| Compound | Space group | Case | Theory | Remark | E_surf [J/m^2] |
|---|---|---|---|---|---|
| Ca3Ga4Al2 | C2/m | (010) surface, 4.4 Å film | GGA-PBEsol | - | 0.94 |
| AuAgSn2 | P21/m | (010) surface, 4.3 Å film | WC | doubtful: it includes the strain energy of another functional's geometry | 0.65 |